Simulation summary

When an In atom (with a share of the trapped electrons; neighbours O at 2.15, 2.17, 2.18 and 2.52 Å; nearest metal In at 2.77 Å; 2.07 Å from the defect) at an O vacancy holding one H (charge -1; as H on metal; the missing O was bonded to 2 In and 1 Ga; nearest metals In at 1.4 Å, In at 2.1 Å, Ga at 2.7 Å, Ga at 3.2 Å and Zn at 3.2 Å) in underdense amorphous InGaZnO₄ of density 5.53 g/cm³ is calculated with r2SCAN (remark: such values missed their lab check, which had only other elements; a learned potential made the glass; it may ionize in a larger cell; metals trap two of the electrons, and in HSE06 such forms are almost never as stable as charge +1), the ¹¹⁵In C_Q is -316 MHz and the EFG asymmetry parameter η is 0.48.